First-principles data

Within r2SCAN, Zr2Ir2CoNiAl2 in P-4m2 is found to have an a-axis lattice constant of 4.406 Å and a unit cell dimension c of 6.233 Å.
Within PBEsol, the (11-20) surface plane of yttrium gold silicide YAuSi in P-6m2 (4.3 Å thick film) is found to have a near-Fermi-level density of states (DOS, window half-width ≈ 0.2 eV) of 0.978 states/eV per atom.
Within v2-sregTM, the (001) surface of Ir2Rh in Immm (8.1 Å film) is found to have a calculated energy gap of 0.00 eV.
A substitutional Zr impurity at the vanadium site in tetragonal scheelite BiVO4 (1-in-4 replacement) was studied in r2SCAN, where its substitutional energy equals -0.52 eV.